First-principles data

the reaction CHCC* → CHC* + C* on Mo(111) / r2SCAN+rVV10//rev-vdW-DF2 (remark: the same calculation in rev-vdW-DF2 missed its lab check) / barrier height from the adsorbed reactant to the transition state: 1.21 eV
dissociation step *CH2C(C)CCCH → *CH2C(C)C + *CHC on the (10-15) facet of Ru / rev-vdW-DF2 (remark: this method missed its lab check) / barrier height from the adsorbed reactant to the transition state: 1.01 eV